Formula; System; Method; Remark; Gibbs free energy increase at 25 °C between the two points that define the ωB97M-V barrier [kJ/mol]
acid hydrolysis of the Si–N bond in the silicon nitride cluster model Si(OH)2F-NHSiH3 by H3O⁺ in aqueous solution; 3 added explicit waters, c(etchant) = 1 mol/L, along the associative path; B3LYP-D4/C-PCM; "this method missed its lab check; ωB97M-V's Si-N barriers are far below those from measured etch rates"; 53.0
the aqueous cleavage of the Si-O bond of Si(OSiH3)(OH)2-OSiH3 (a cluster model of SiO2) by water (helped by H2PO4⁻); 3 further explicit waters, etchant at 1 mol/L, associative path; B3LYP-D4/C-PCM; this method missed its lab check; 59.3
aqueous cleavage of the Si-Si bond of SiH-Si under the dimer of a nine-atom cage cut from Si(100) and capped with H (a cluster model of silicon) by water; model with 3 extra explicit waters, reacting directly in pure water without forming an adduct; B3LYP-D4/C-PCM; this method missed its lab check; 143.1
cleavage of the Si–Br bond by water, assisted by H3PO4, in the Si(SiH3)3–Br cluster model of halogen-etched silicon in aqueous solution; 3 added explicit waters, c(etchant) = 1 mol/L, along the associative path; B3LYP-D4/C-PCM; "this method missed its lab check; rough, as its top isn't a saddle"; 51.4
aqueous cleavage of the Si-N bond of Si(SiH3)(NH2)2-NHSiH3 (a cluster model of silicon-rich nitride) by F⁻; 3 added explicit waters, c(etchant) = 1 mol/L, along the associative path; B3LYP-D4/C-PCM; "this method missed its lab check; the vibrations don't confirm a saddle; ωB97M-V's Si-N barriers are far below those from measured etch rates"; 88.9
aqueous-phase scission of the gallium–arsenic bond in GaCl2(H2O)-AsH2 (a molecular model for GaAs) by HBr; with 3 extra waters treated explicitly, 1 mol L⁻¹ preassembled etchant, metal first coordinates the incoming group; B3LYP-D4/C-PCM; "this method missed its lab check; the metal has fewer neighbors than in many solids, so may react far more easily than its film; the metal may hold too few waters; ωB97M-V's barriers on metals are below measured ones"; 34.6
the aqueous cleavage of the Si-P bond of SiH2(OH)-PH2 (a cluster model of phosphorus-doped silicon) by F⁻; 3 further explicit waters, etchant at 1 mol/L, associative path; B3LYP-D4/C-PCM; this method missed its lab check; 61.1
the aqueous cleavage of the W-O bond of WO2(OH)-OWO2OH (a cluster model of WO3) by NH2OH (by its O); 3 further explicit waters, etchant at 1 mol/L, a path on which the metal first binds the new group; B3LYP-D4/C-PCM; "this method missed its lab check; rough, as its top isn't a saddle; B3LYP-D4 and ωB97M-V disagree, so the saddle may be misplaced; the metal has fewer neighbors than in many solids, so may react far more easily than its film; the metal may hold too few waters; ωB97M-V's barriers on metals are below measured ones; forms with a further bridge, which can be much lower, were left out"; 37.9
the aqueous cleavage of the Si-F bond of Si(SiH3)3-F (a cluster model of silicon after a halogen's etch) by NH3; 3 further explicit waters, etchant at 1 mol/L, associative path; B3LYP-D4/C-PCM; this method missed its lab check; 75.3
the aqueous cleavage of the Si-C bond of Si(CH2SiH3)2F-CH2SiH3 (a cluster model of SiC or SiCO) by HF; 3 further explicit waters, etchant at 1 mol/L, associative path; B3LYP-D4/C-PCM; this method missed its lab check; 184.5
F⁻-induced scission of the Sn–O bond of Sn(OH)3-OSi(OH)3 (a model cluster for Sn silicate) in water; pathway with the entering group first bound to the metal, at 1 M etchant with 3 more explicit waters; B3LYP-D4/C-PCM; "this method missed its lab check; the metal has fewer neighbors than in many solids, so may react far more easily than its film; the metal may hold too few waters; ωB97M-V's barriers on metals are below measured ones; forms with a further bridge, which can be much lower, were left out"; 34.9
reaction of the silicon oxynitride model cluster Si(NHSiH3)(OSiH3)(OH)-OSiH3 with aqueous F⁻ to break the Si–O bond; 3 added explicit waters, c(etchant) = 1 mol/L, along the associative path; B3LYP-D4/C-PCM; this method missed its lab check; 79.0